NaBeP (No. 129); LAK; harmonic average of the effective mass of holes over crystal directions: 0.406 m0
KGaGeSeS₃ (No. 1); HISS (remark: doubtful); harmonic average of the effective mass of holes over crystal directions: 2.085 m0
BaSrZnO₂Br₂ (No. 8); r2SCAN+D4 (remark: doubtful); harmonic average of the effective mass of holes over crystal directions: 2.271 m0
Mg₂Zn₃SSe₄ (No. 8); PBEsol; harmonic average of the effective mass of holes over crystal directions: 0.364 m0; Hill shear modulus: 22.22 GPa; modulus of elasticity (Hill average): 59.27 GPa; Poisson's ratio (Voigt–Reuss–Hill average): 0.334; longitudinal wave speed cL in a polycrystal: 4.572 km s⁻¹; vt (polycrystal): 2.285 km s⁻¹
Ag₂HfI₆ (No. 148); vdW-DF; harmonic average of the effective mass of holes over crystal directions: 0.968 m0
Al₄P₃N (No. 215); WC; harmonic average of the effective mass of holes over crystal directions: 0.398 m0; Hill shear modulus: 55.02 GPa; modulus of elasticity (Hill average): 140.3 GPa; maximum phonon frequency at Γ (simulation cell): 514.5 cm^-1; energy relative to the composition-weighted average of AlP and AlN in their F4̄3m forms: 168.8 meV per atom; Poisson's ratio (Voigt–Reuss–Hill average): 0.275
InSi₃C₃N (No. 6); PBEsol; harmonic average of the effective mass of holes over crystal directions: 0.638 m0; Hill shear modulus: 136.8 GPa; modulus of elasticity (Hill average): 334.2 GPa; Poisson's ratio (Voigt–Reuss–Hill average): 0.221; theoretical Vickers hardness (Hv, empirical model): 20.66 GPa
K₆Au₂Se₃S (No. 146); PBEsol (remark: doubtful); harmonic average of the effective mass of holes over crystal directions: 2.584 m0
MgAl₂GeN₄ (No. 121); r2SCAN (remark: doubtful); harmonic average of the effective mass of holes over crystal directions: 0.739 m0
Pb₂SnCdSe₄ (No. 6); r2SCAN; harmonic average of the effective mass of holes over crystal directions: 0.454 m0
Pb₄CdTe₅ (No. 87); TASK; harmonic average of the effective mass of holes over crystal directions: 0.227 m0
ScInAl₂O₆ (No. 164); r2SCAN; harmonic average of the effective mass of holes over crystal directions: 1.598 m0
Ba₂GaO₃Cl (No. 129); WC; harmonic average of the effective mass of holes over crystal directions: 1.579 m0
MgZn4SeTe4 (R3m); LDA; harmonic average of the effective mass of holes over crystal directions: 0.254 m0
LaYTl₂Te₃S (No. 6); vdW-DF-cx; harmonic average of the effective mass of holes over crystal directions: 0.333 m0
Pb₂Nb₂O₇ (No. 36); BEEF-vdW; harmonic average of the effective mass of holes over crystal directions: 1.661 m0